Calculated properties

We ran PBEsol on the band of the bend of OH bonded to Si (mixed with the Si-O stretch of OH bonded to Si; 2 modes per cell) at the reacting site after the step O-H* + SiH3(NiPr2) → O-SiH3* + HNiPr2 on α-cristobalite SiO2(101) with 4.9 single silanols per nm² (1.6 nm² cell) (remark: such values missed their lab check in r2SCAN+rVV10; another conformer than in r2SCAN+rVV10; the product may have lower forms) and found that its intensity-weighted average harmonic wavenumber is 873 1/cm.